When substitutional Al on the Ga site (site 4 of 6) in Ga₂PSb [P1] (1 of 12 replaced) is calculated with PET-OMat-S+D3(BJ) (machine-learned potential), the substitution energy is -0.1 eV.

When substitutional Y on the Sr site in Sr₂ScPd₇P₃ [I-4m2] (1 of 4 replaced) is calculated with r²SCAN, the substitution energy is -0.8 eV.

When substitutional Y on the La site in LaRh₂PtB [P2/m] (1 of 6 replaced) is calculated with HSE (remark: doubtful: it includes the strain energy of another functional's geometry), the substitution energy is -0.6 eV.

When substitutional C on the N site in GaAlNP [P-4m2] (1 of 8 replaced) is calculated with HSE, the substitution energy is 2.6 eV.

We ran r²SCAN on Hg substituting for Au (next to 2 Au and 8 Cu) in Au5Cu4Al [P4/mmm] (1 in 20) and found that its substitution energy is 0.4 eV.

When substitutional Li on the Zn site (next to 4 Ag, 2 Al and 6 Zn) in Ag₂Zn₅Al [I4/mmm] (1 of 20 replaced) is calculated with PET-MAD-S 1.6 (machine-learned potential), the substitution energy is -0.6 eV.

We ran PET-OMat-S (machine-learned potential) on substitutional Na on the Ca site in CaYCuSTe₂ [Cmcm] (1 of 6 replaced) and found that its substitution energy is 1.6 eV.

We ran GGA-PBEsol on substitutional S on the Se site (next to 2 Hf and 1 Te) in a sheet of HfTeSe₄ (1 of 24 replaced) and found that its substitution energy is -0.3 eV.

When Te substituting for S (next to 6 Pb) in Pb3Sn2S2Se3 [R3m] (1 in 8) is calculated with r2SCAN+SOC, the substitution energy is 0.5 eV.

When substitutional I on the Te site (next to 3 Pd) in HfPdTe₄ [P-3m1] (1 of 16 replaced) is calculated with r2SCAN+rVV10, the substitution energy is 0.0 eV.

When substitutional S on the As site (next to 4 Ga) in Ga₅Al₃N₆As₂ [P3m1] (1 of 6 replaced) is calculated with PET-OMat-S (machine-learned potential), the substitution energy is -1.8 eV.

When substitutional Mn on the Ti site in 1T-titanium diselenide (1 of 9 replaced) is calculated with mBEEF (remark: doubtful: it includes the strain energy of another functional's geometry), the substitution energy is 2.0 eV.

We ran GGA-PBEsol on substitutional Pb on the Al site in Ga₅AlAs₅Sb [Pm] (1 of 4 replaced) and found that its substitution energy is 1.7 eV.

We ran DFT-LDA on substitutional Zr on the Nb site in NbVGe₂Sb₂ [P4mm] (1 of 4 replaced) (remark: doubtful: it includes the strain energy of another functional's geometry) and found that its substitution energy is -0.7 eV.

When substitutional P on the Ge site in Mg₈SiGe₃ [Pm-3m] (1 of 6 replaced) is calculated with r²SCAN, the substitution energy is -0.3 eV.

When Br substituting for S (site 1 of 3) in Ge2Sb4S3Te5 [Cm] (1 in 9) is calculated with rVV10 (remark: doubtful), the substitution energy is 0.0 eV.